Calculated properties

formula; space group; method; result
orthorhombic CeS₃; Cmcm; r²SCAN+rVV10; "avg. Bader vol. (Ce) 17.8 Å^3; avg. Bader vol. (S) 27.1 Å^3"
AcSbOS2; P4/nmm; r²SCAN+rVV10; "shortest Sb–S distance 2.38 Å; shortest Ac–O distance 2.44 Å"
tetragonal In₂RhMg₂; I4₁/amd; r²SCAN; "dip position in the reflection spectrum 390 nm; reflectivity at the dip 53 %"
CaLaPd4In2; P-6m2; r²SCAN; "avg. Bader vol. (Ca) 13.6 Å^3; avg. Bader vol. (La) 21.8 Å^3; avg. Bader vol. (Pd) 23.0 Å^3; avg. Bader vol. (In) 21.9 Å^3"
Pr2Fe17C3; R-3m; r²SCAN; "occupation n_5d per Pr atom 2.5; Pr 5d-band center vs. EF (occupied states) -2.76 eV; occupation n_3d per Fe atom 6.7; Fe 3d-band center vs. EF (occupied states) -2.60 eV; occupation n_2p per C atom 3.4; C 2p-band center vs. EF (occupied states) -4.30 eV"
tetragonal Ni₂Y₅Sb; I4/mcm; r²SCAN; interband ε2 averaged over 800–2500 nm 37
hexagonal Al₃In₂RhY₃; P6̄2m; r²SCAN; "elastic shear modulus 57.4 GPa; Young's modulus E 140 GPa; ν 0.22; ρ 5.76 g cm⁻³; incompressibility K 83.5 GPa; universal anisotropy factor AU 0.29"
hexagonal InHf₄GeN₂; P6̄m2; r²SCAN; "elastic shear modulus 90.3 GPa; Young's modulus E 229 GPa; ν 0.27; ρ 12.1 g cm⁻³; incompressibility K 166 GPa; universal anisotropy factor AU 0.29"
RhCu6; R-3m; r²SCAN; ρλ product along the least favorable axis 19.0 ×10⁻¹⁶ Ω m²
Na3Ba3Sb2As; P-62m; r²SCAN+rVV10 shifted to the HSE06 gap; "refractive index for 589 nm light polarised normal to the c axis 3.73; refractive index along the c axis at 589 nm 3.32"
monoclinic Sn₄Ca₅; C2/m; r²SCAN; mean atomic volume 31 Å^3/atom
triclinic C₁₄H₃₂N₂O₈P₂; P1̄; r²SCAN+rVV10; "stiffness coefficient c24 0.0 GPa; stiffness coefficient c25 0.7 GPa; stiffness coefficient c26 3.4 GPa; stiffness coefficient c34 1.3 GPa; stiffness coefficient c35 1.5 GPa; stiffness coefficient c36 -0.4 GPa"
cubic PuAgCs₂Br₆; Fm3̄m; r²SCAN+rVV10; electron band mass 8.30 m₀
tetragonal Ir₂Nb₂La; I4/mmm; r²SCAN; "C_abs/V of a small sphere in water (400–700 nm) 13 μm²/μm³; C_abs/V of a small sphere in water (700–1350 nm) 5.5 μm²/μm³"
orthorhombic HfPSe; Immm; r²SCAN; B0 117 GPa
Y2PdO4; Pbca; r²SCAN; "hole effective mass along b 1.4 m₀; effective mass of holes in the a direction 1.5 m₀"
Mo6ZnSi; Pm-3; r²SCAN; "free-carrier plasma energy without interband screening 4.51 eV; lowest volume plasmon energy Ep 21.71 eV; opaque-surface solar absorptance α_sol 37 %; T_vis of a 10 nm film 13 %; interband ε2 averaged over 800–2500 nm 55"
NaIn2PuI6; R3; r²SCAN+rVV10; net spin moment 0.5 μB/atom
monoclinic TiBiS₂; P2/c; r²SCAN; "spectral width of the hyperbolic regime 0.00 eV; interband ε2 averaged over 800–2500 nm 21"
monoclinic Cr₂P₃TeO₁₂; Cc; r²SCAN+U; "slope of Eg versus pressure -9.5 meV/GPa; theoretical volume deformation potential of the band gap aV 1.04 eV; volume dependence of the magnetic moment, ∂ln m/∂ln V 0.12; incompressibility K 110 GPa"
monoclinic BiSnSc₄Te₂; P2/m; r²SCAN+rVV10; "C_abs/V of a small sphere in water (400–700 nm) 15 μm²/μm³; C_abs/V of a small sphere in water (700–1350 nm) 6.0 μm²/μm³"
monoclinic TaUCe₂N₆; P2₁/c; r²SCAN; "ρλ product along the least favorable axis 159 ×10⁻¹⁶ Ω m²; spin polarization of the current 100 %"
orthorhombic RbSO₂Br; Pmmn; r²SCAN+rVV10; "avg. Bader vol. (Rb) 27.1 Å^3; avg. Bader vol. (S) 12.8 Å^3; avg. Bader vol. (Br) 36.2 Å^3; avg. Bader vol. (O) 19.3 Å^3"
monoclinic CuAgNaF₅; C2/c; r²SCAN shifted to the HSE06 gap; "refractive index for 589 nm light polarised parallel to the b-axis 0.11; n at 589 nm along the indicatrix axis 45° from the crystallographic c axis 1.11; index of refraction at 31° to the a-axis for a wavelength of 589 nm 1.36"